Calculated properties

We ran SG4 on a (010)-oriented surface of Sr2ZrSnO6 (space group P2_1/c) (slab thickness = 5.8 Å) and found that its ionization potential (IP) is 4.8 eV.
When a neutral Ti vacancy (site 1 of 3) in Ti3Si5C8 (space group Pm) (32-atom cell) is calculated with GGA-PBEsol, the calculated max. energy gap near EF is 0.301 eV and the calculated HOMO-LUMO gap is 0.301 eV.
When Ge substituting for C in Zr4RuAlC2 (space group P-6m2) (1 in 8) is calculated with HSE, the energy of substitution is 3.0 eV.
We ran PET-MAD-S 1.6 (machine-learned potential) on a (101)-oriented surface of BaBe2N2 (space group I4/mcm) (slab thickness = 7.0 Å) and found that its γ_surf is 1.1 J m⁻².
We ran GGA-PBEsol on a neutral Zr antisite on the Sb site in Zr10AlSnSb4 (space group C2) (32-atom simulation cell, with respect to the elemental phases) and found that its ΔEf is 2.9 eV.
We ran HISS on a (101)-oriented surface of Ti5Rh4Pd (space group P4/mmm) (slab thickness = 11.5 Å) and found that its electron work function is 3.6 eV.
When FeAu5 (space group C2/m) is calculated with GGA-PBEsol, the mean atomic volume is 16 Å³ per atom.
When YIr5 (space group P6/mmm) is calculated with r²SCAN, the calculated electronic band gap is 0.0 eV.